1. oxygen vacancy in amorphous InGaZnO₄ (cooling rate 270 K/ps), averaged across sites, EF at the CBM, relative to half the O₂ energy: DD-PBE0 (remark: a learned potential made the glass; not checked against measurements) formation energy (charge +2) 4.17 eV
2. CH₂CCCCH₂* dissociation into CH₂CC* + CH₂C* on ScSi(010) with a mixed Sc/Si termination (c < a < b): harmonic transition-state theory on rev-vdW-DF2 (remark: this method missed its lab check on barriers) log10 of the forward rate constant in s⁻¹ (200 °C) -0.5, log10 of the forward rate constant in s⁻¹ (300 °C) 1.8, log10 of the forward rate constant in s⁻¹ (400 °C) 3.5, log10 of the backward rate constant in s⁻¹ (300 °C, per site at unit coverages) 4.1, log10 of the reaction probability per collision from the gas (300 °C) 0.0
3. extra Mg atom in low-density amorphous SiO₂, q = +2, average of the lowest-energy sites of the cells: r²SCAN (remark: the glass is a bond-switching model) Bader charge of Mg 1.79 e, net spin moment 0 μB
4. the gas-phase dissociation SbOCl2 → SbCl2 + O: ωB97M-V//ωB97X-D3(BJ) (remark: not checked against measurements) bond dissociation energy at 0 K 2.94 eV
5. gas-phase oxidative addition Rh(hfac)(CO)2 + H2 → RhH2(hfac)(CO)2, hfac: hexafluoroacetylacetonate: PBE0-D3(BJ)//ωB97X-D3(BJ) (remark: the same calculation in ωB97M-V missed its lab check on activation energies) activation enthalpy at 298 K (from separated reactants, singlet path) 86.6 kJ/mol
6. reaction SbHF₂(g) → SbF₂(g) + H(g): ωB97M-V//ωB97X-D3(BJ) (remark: not checked against measurements) bond dissociation energy at 0 K 2.67 eV
7. o-HfO₂ (Pca2₁), magnesium in an interstitial position (Mgᵢ): r²SCAN (remark: this charge state isn't settled) Bader charge of the Mg atom (defect charge -2) 1.67 e
8. isolated system of one neutral chlorine atom and one neutral silver atom, lowest electronic state found, head-on collision, vs. center-of-mass energy: scalar-relativistic Hartree-Fock (remark: not checked against measurements) distance of closest approach (at 1 eV) 1.829 Å, distance of closest approach (at 3 eV) 1.735 Å, distance of closest approach (at 10 eV) 1.547 Å, distance of closest approach (at 30 eV) 1.310 Å, distance of closest approach (at 100 eV) 1.028 Å, distance of closest approach (at 300 eV) 0.802 Å
9. gas-phase dissociative ionization e⁻ + RuMeF2 → RuF2⁺ + CH3 + 2 e⁻: B2GP-PLYP-D3(BJ)//ωB97X-D3(BJ) (remark: not checked against measurements) thermochemical threshold energy at 0 K 12.36 eV
10. V_C near the interface of SiO₂ on the polar faces of 4H-SiC, distance 0.6 Å into the 4H-SiC layer from interface 2, 4H-SiC C-face (0001̄) / SiO₂, site with 4 bonds to Si: TASK (remark: one site in one model; shallow levels aren't counted; the defect moves or rebonds away from this site) stable charge with the Fermi level at the VBM of 4H-SiC 2 e, stable charge with the Fermi level at the CBM of 4H-SiC -2 e
11. a-Si₂N₂O surface with 1.7 NH₂ nm⁻², 3.4 OH nm⁻² and 3.4 NH nm⁻², reaction O-H* + Ge2H6 → O-GeH3* + GeH4, surface cell area 1.18 nm²: r²SCAN+rVV10 (remark: its edge-sharing tetrahedra may be unusually reactive; one patch of a glass that a learned potential made; the slab has a lower form) length of the new Ge-O bond in the product 1.77 Å
12. clean TiN (100) facet, (2,4-dimethylpentadienyl)(ethylcyclopentadienyl)ruthenium adsorbed on a full inhibitor layer of butanethiol (bound by BuSH → C4H9S* + ½ H2; 5.6 per nm²), surface cell area 1.78 nm²: rev-vdW-DF2//r²SCAN+rVV10 (remark: not checked against measurements; the reference layer relaxed to a lower form) molecular adsorption energy (negative if bound) -0.40 eV
13. polar orthorhombic (Pca21) Hf₀.₅Zr₀.₅O₂ with Ca on 3.12% of the cation sites and compensating vacancies on 1.56% of the O sites, (001) thin film under -3% biaxial strain, one quasirandom Zr₁₆Hf₁₅CaO₆₃ supercell: HSE06 on r²SCAN+rVV10 geometries (remark: not checked against measurements) theoretical band gap (counting any defect levels) 5.18 eV
14. monoclinic P21/c HfO₂ doped with 18.8% Ge on the cation sites, stress-free, Hf₂₆Ge₆O₆₄ SQS supercell, one configuration: r²SCAN (remark: the monoclinic phase is strongly distorted) mean static permittivity (at fixed strain) 18.0, lowest principal static permittivity (at fixed strain) 15.0, middle principal static permittivity (at fixed strain) 18.5, highest principal static permittivity (at fixed strain) 20.3
15. reaction Ir(C2H4)2(Cp)* → Ir(cyclo[CCHCHCHCH])(C2H4)2* + H* on Al/Ir-terminated IrAl(110): harmonic transition-state theory on RPBE//rev-vdW-DF2 log10 of the backward rate constant in s⁻¹ (300 °C, per site at unit coverages) 3.3, log10 of the reaction probability per collision from the gas (300 °C) -10.8
16. bare TiSi₂ (C54) (001), reaction MoO2Cl2 → MoO2Cl* + Cl* at a full inhibitor layer of pyridine (bound by pyridine → C5H4N* + H*; 3.8 per nm²), less one molecule per cell,, surface cell area 1.57 nm²: optB88-vdW//r²SCAN+rVV10 (remark: not checked against measurements; other bonds change too; the slab has a lower form) reaction energy (from the separated reactants to the adsorbed products) -4.63 eV